crystal  space group  system  method  result
GaBAs2  P3m1  (11-20) surface, 9.3 Å film  GGA-PBE  mean nearest-neighbor separation 2.203 angstrom; film thickness (nucleus to nucleus) 8.727 angstrom; minimum atomic pair distance r_min 1.985 angstrom
MoSnW2S6Se2  -  sheet  GGA-PBE  mean nearest-neighbor separation 2.459 angstrom; thickness excluding van der Waals radii 3.278 angstrom; a 6.790 angstrom; b 11.78 angstrom; mean nearest-neighbour (NN) distance of molybdenum for a coordination number of 6 2.471 angstrom; mean nearest-neighbour (NN) distance of tin for a coordination number of 6 2.616 angstrom
Te  -  (100) film, about 11 Å thick, with Se for the outermost Te  GGA-PBEsol  mean nearest-neighbor separation 2.806 angstrom; thickness excluding van der Waals radii 7.776 angstrom; substituent–host nearest-neighbor distance in the film 2.721 angstrom
rhombohedral Si4C(11-20) surface  R3m  3.5 Å film  r²SCAN  mean nearest-neighbor separation 2.019 angstrom; film thickness (nucleus to nucleus) 2.729 angstrom; minimum atomic pair distance r_min 1.765 angstrom
Cu(110) surface  -  7.6 Å film  GGA-PBEsol  mean nearest-neighbor separation 2.467 angstrom; film thickness (nucleus to nucleus) 6.160 angstrom; minimum atomic pair distance r_min 2.466 angstrom
antifluorite Li2S(110) surface  -  10.1 Å film  r²SCAN  mean nearest-neighbor separation 2.411 angstrom; film thickness (nucleus to nucleus) 7.943 angstrom
tetragonal Hf3Ge2(100) surface  P4/mbm  10.7 Å film  GGA-PBEsol  mean nearest-neighbor separation 2.688 angstrom; film thickness (nucleus to nucleus) 9.229 angstrom; minimum atomic pair distance r_min 2.599 angstrom
HfZr2TiS8  -  sheet  r²SCAN  mean nearest-neighbor separation 2.492 angstrom; thickness excluding van der Waals radii 2.907 angstrom; a 6.258 angstrom; b 7.237 angstrom; mean nearest-neighbour (NN) distance of hafnium for a coordination number of 6 2.534 angstrom; mean nearest-neighbour (NN) distance of zirconium for a coordination number of 6 2.561 angstrom
CdZnSe2  P3m1  (11-20) surface, 12.4 Å film  r²SCAN  mean nearest-neighbor separation 2.476 angstrom; film thickness (nucleus to nucleus) 11.10 angstrom; minimum atomic pair distance r_min 2.377 angstrom
bcc Fe(001) surface  -  8.5 Å film  GGA-PBE  mean nearest-neighbor separation 2.466 angstrom; film thickness (nucleus to nucleus) 7.223 angstrom; minimum atomic pair distance r_min 2.456 angstrom
La  -  (10-10) film, about 10 Å thick, with Li for the outermost La  GGA-PBEsol  mean nearest-neighbor separation 3.466 angstrom; thickness excluding van der Waals radii 6.912 angstrom; substituent–host nearest-neighbor distance in the film 3.471 angstrom
trigonal AlNbTiC(11-20) surface  P-3m1  7.7 Å film  GGA-PBEsol  mean nearest-neighbor separation 2.245 angstrom; film thickness (nucleus to nucleus) 6.105 angstrom; minimum atomic pair distance r_min 2.005 angstrom